DFT results

Q: What does DFT-r2SCAN give for the Al-Sc-Zr compound AlScZr₂ (space group No. 99)?
A: The electron-phonon resistivity at 300 K is 63 μΩ-cm.

Q: What does DFT-HSE06 give for Sn3Si2 (space group I41/amd)?
A: The shear modulus (VRH average) is 37.16 GPa, the Hill Young's modulus E_H is 92.22 GPa, the c11 is 114.9 GPa, the c12 is 21.31 GPa, the c13 is 40.78 GPa and the c33 is 98.57 GPa.